Simulation summary

Q: What does DD-PBE0 on HSE06 geometries give for the germanium-magnesium pair (Ge_Al–Mg_Al) in wurtzite AlN (charge -1, spin 1/2, about C1 symmetry, nucleus: Al with 4 N at 1.86 to 1.91 Å, 3.15 Å from the atom with the most spin) (remark: this charge is never the stable one; rough, as it's sensitive to the k-mesh; the isotropic part lacks core polarization)?
A: The ²⁷Al Fermi contact coupling A_iso is 11.1 MHz and the axial part b of the aluminum-27 hyperfine interaction (A∥ = A_iso + 2b) is 1.26 MHz.